aqueous-phase oxidation of the Si-Si bond of Si(OH)₃-Si(SiH₃)(GeH₃)₂ (SiGe cluster model) by PAA, 3 additional explicit water molecules, 1 M etchant, stepwise oxidation by ωB97M-V/C-PCM//B3LYP-D4 (remark: this method missed its lab check; the change with temperature is unreliable) => log₁₀(k_TST/s⁻¹) per bond (80 °C, [etchant] = 1 M) -0.8
interstitial H in a stack of monoclinic HfO₂(010) between TiN(001) electrodes with 3.7 extra O per nm², in monoclinic HfO₂, 4.5 Å from the outermost electrode plane at interface 1, 9.4×10¹³ cm⁻² by hybrid DFT (HSE06) (remark: one site in one model) => Bader electrons gained by the electrode from the defect 0.55, nearest-neighbor distance of the H atom, to O 0.970 Å, Bader partial charge of H 0.62 e